Computed values

Q: What does DFT-LDA give for the neutral antimony vacancy (next to 1 Al and 3 In) in ordered In0.75Al0.25Sb (space group C2) (48-atom cell, from the pure elements) (remark: doubtful: it includes the strain energy of another functional's geometry)?
A: The ΔE_f is 2.73 eV.

Task: estimate the GGA-PBEsol result for ZrRuRhGa (space group F-43m).
Answer: density of electronic states g(E) within roughly 0.4 eV on either side of the Fermi level 0.164 states/eV per atom

Q: What does PBEsol+DMFT give for the (010) surface of Sc3TaNb2C6 (space group C2/m) (4.8 Å film)?
A: The calculated band gap E_g is 0.00 eV.

Task: estimate the GGA-PBEsol result for W2TiHf2N5 (space group Imm2).
Answer: density of electronic states g(E) within roughly 0.4 eV on either side of the Fermi level 0.344 states/eV per atom

Task: estimate the MS-PBEl result for the (100) surface of RuCo2Ni3Al6 (space group P2/m) (18.1 Å film).
Answer: magnetic moment 0.09 μB per atom

Q: What does PET-OMat-S (machine-learned potential) give for Ni4AgS8 (space group F-43m)?
A: The atomic volume is 17.7 Å³/atom.

Task: estimate the HSE06+D3(BJ) result for NbW2S3TeSe2 (space group Cm) (remark: doubtful: it includes the strain energy of another functional's geometry).
Answer: E_form -0.81 eV per atom

Q: What does DFT-LDA give for LiAgAl2Sn2Se8 (space group Imm2)?
A: The calculated band gap E_g is 0.15 eV.